Computed values

Formula; Space group; Theory; Result
rhombohedral I6 Li2 Rb1 Sb1; No. 148; r2SCAN+SOC; "hole-band spin splitting 0.00 meV; valence-band spin-splitting coefficient α 0.00 eV Å; conduction-band split-off energy 0.38 eV; spin splitting of the conduction band 0.00 meV; spin-splitting parameter α of the conduction band 0.00 eV Å"
cubic Na10 Si12 Sr1; No. 217; r2SCAN+SOC; "hole-band spin splitting 0.00 meV; spin splitting of the conduction band 0.00 meV"
cubic Ag1 As1 Ba2; No. 225; r2SCAN+SOC; "hole-band spin splitting 0.00 meV; valence-band spin-splitting coefficient α 0.00 eV Å; spin splitting of the conduction band 0.00 meV; spin-splitting parameter α of the conduction band 0.00 eV Å"
orthorhombic Ru1 Se1 Te1; No. 43; r2SCAN+SOC; "hole-band spin splitting 10 meV; spin splitting of the conduction band 8 meV; spin-splitting parameter α of the conduction band 0.16 eV Å"
rhombohedral Ag2 As1 Cl6 Tl1; No. 146; r2SCAN+SOC; "hole-band spin splitting 18 meV; valence-band spin-splitting coefficient α 0.19 eV Å; spin splitting of the conduction band 76 meV; spin-splitting parameter α of the conduction band 0.51 eV Å"
C6H16I4N2Pb; P21/c; r2SCAN+SOC; "hole-band spin splitting 0.00 meV; valence-band spin-splitting coefficient α 0.00 eV Å; spin splitting of the conduction band 0.00 meV; spin-splitting parameter α of the conduction band 0.00 eV Å"
monoclinic C6H8NO3P; No. 4; r2SCAN+SOC; "hole-band spin splitting 0.00 meV; spin splitting of the conduction band 0.00 meV"
Fr5ClF4; C2/m; r2SCAN+SOC; "hole-band spin splitting 0.00 meV; valence-band spin-splitting coefficient α 0.00 eV Å; spin splitting of the conduction band 0.00 meV; spin-splitting parameter α of the conduction band 0.00 eV Å"
triclinic C6H15ClN4O2; No. 1; r2SCAN+SOC; "hole-band spin splitting 14 meV; spin splitting of the conduction band 0.00 meV"
Ca5Cu2N4; P4/ncc; r2SCAN+SOC; "hole-band spin splitting 0.00 meV; valence-band spin-splitting coefficient α 0.00 eV Å; spin splitting of the conduction band 0.00 meV; spin-splitting parameter α of the conduction band 0.00 eV Å"
orthorhombic potassium germyl; No. 62; r2SCAN+SOC; "hole-band spin splitting 0.00 meV; valence-band spin-splitting coefficient α 0.00 eV Å; spin splitting of the conduction band 0.00 meV; spin-splitting parameter α of the conduction band 0.00 eV Å"
orthorhombic Cs1 F7 Sc2; No. 65; r2SCAN+SOC; "hole-band spin splitting 0.00 meV; valence-band spin-splitting coefficient α 0.00 eV Å; spin splitting of the conduction band 0.00 meV; spin-splitting parameter α of the conduction band 0.00 eV Å"